Compound & Case & Functional & Remark & XPS chemical shift ΔE$_b$ of the O 1s level relative to its mean in the defect-free film [eV] \\
\hline
InGaZnO$_4$ in the amorphous phase & O atom (of a hydroxyl; neighbours Ga at 1.96 Å (which has 4 O), Zn at 2.03 Å (4 O), Zn at 2.32 Å (4 O); H at 0.974 Å; 0.97 Å from the defect) at an O vacancy holding two H (charge +2; as one H on metal and a hydroxyl; the missing O was bonded to 1 Ga and 3 Zn; nearest metals Zn at 1.8 Å, Zn at 1.9 Å, Zn at 2.7 Å, Ga at 3.1 Å and In at 3.4 Å) & LAK ΔSCF on r2SCAN geometries & a learned potential made the glass; without the cell's charged background, about 0.2 eV higher per unit of positive charge & 2.15 \\